DFT results

[TM] Cs3PS3 [R3m], +0.75% strain applied along the [1-100] axis: total energy per atom referenced to zero strain = 0.103 meV atom⁻¹, σ (uniaxial, tension positive) = 0.160 GPa
[r2SCAN+SOC] Mg2La2Pd [I4/mmm], +3% biaxial strain in the (001) plane: total energy per atom referenced to zero strain = 9.254 meV atom⁻¹, mean in-plane stress σ∥ (positive = tensile) = 1.695 GPa
[DFT (PBEsol)] GeS2 [Fdd2], -1.6% strain applied along the [010] axis: total energy per atom referenced to zero strain = 1.084 meV atom⁻¹, σ (uniaxial, tension positive) = -0.800 GPa
[rVV10] As2Se3 [C2/m], -1% strain applied along the [010] axis: total energy per atom referenced to zero strain = 0.621 meV atom⁻¹, σ (uniaxial, tension positive) = -0.797 GPa
[r2SCAN+D3(BJ)] 1T-HfSe2 [P-3m1], sheared by +1.5% between the [1-100] and [0001] axes: total energy per atom referenced to zero strain = 0.183 meV atom⁻¹, shear stress component = 0.148 GPa
[DFT (r2SCAN)] GeO3Zn ilmenite, +1.2% equibiaxial strain in (0001): total energy per atom referenced to zero strain = 4.129 meV atom⁻¹, mean in-plane stress σ∥ (positive = tensile) = 5.515 GPa
[SevenNet-0+D3(BJ) (machine-learned potential)] Al3Ga3InP4Sb3 [Cm], +3% equibiaxial strain in (001): total energy per atom referenced to zero strain = 10.96 meV atom⁻¹, mean in-plane stress σ∥ (positive = tensile) = 2.381 GPa
[DFT (PBEsol)] In3GaSbAs3 [Amm2], +3.6% biaxial strain in the (100) plane: total energy per atom referenced to zero strain = 23.19 meV atom⁻¹, mean in-plane stress σ∥ (positive = tensile) = 3.467 GPa
[PET-OMat-S (machine-learned potential)] ordered Sn0.5Ge0.5S0.25Te0.75 [R3m], -1.5% equibiaxial strain in (0001): total energy per atom referenced to zero strain = 2.196 meV atom⁻¹, mean in-plane stress σ∥ (positive = tensile) = -0.789 GPa
[DFT (PBEsol)] InS2Sc [P63/mmc], -3% equibiaxial strain in (0001): total energy per atom referenced to zero strain = 14.47 meV atom⁻¹, mean in-plane stress σ∥ (positive = tensile) = -3.721 GPa
[DFT (r2SCAN)] ordered Mg0.5Cd0.5S0.5Te0.5 [Pmm2], (001) plane strained biaxially by -4.5%, remaining dimensions unchanged: total energy per atom referenced to zero strain = 43.85 meV atom⁻¹, mean in-plane stress σ∥ (positive = tensile) = -5.808 GPa
[PET-OMat-S (machine-learned potential)] arsenopyrite-type AsFeTe, under uniaxial strain of -3% in the [010] direction, other dimensions fixed: total energy per atom referenced to zero strain = 13.87 meV atom⁻¹, σ (uniaxial, tension positive) = -8.569 GPa
[SG4] ordered Sn0.25Ge0.75S0.5Se0.5 [R3m], -1% equibiaxial strain in (0001): total energy per atom referenced to zero strain = 1.464 meV atom⁻¹, mean in-plane stress σ∥ (positive = tensile) = -1.038 GPa
[SevenNet-0 (machine-learned potential)] Pb3CdSe4 [C2/m], -0.75% biaxial strain in the (010) plane: total energy per atom referenced to zero strain = 0.679 meV atom⁻¹, mean in-plane stress σ∥ (positive = tensile) = -0.525 GPa
[PET-OMAD-S (machine-learned potential)] GeMgN2 [R-3m], -0.5% strain applied along the [11-20] axis: total energy per atom referenced to zero strain = 0.298 meV atom⁻¹, σ (uniaxial, tension positive) = -2.065 GPa
[DFT (r2SCAN)] Cu2GeSSe2 [Cmc21], +1.2% equibiaxial strain in (010): total energy per atom referenced to zero strain = 2.380 meV atom⁻¹, mean in-plane stress σ∥ (positive = tensile) = 1.541 GPa